First-principles data

Q: What does the study of a defect (r2SCAN, against HSE06's band edges) give for P on S's site in Li4Zn3S5 (I-4m2)?
A: The photon energy at the acceptor emission maximum is 2.06 eV and the formation energy of the defect with the Fermi level at mid-gap, under growth conditions that favour it is 0.59 eV.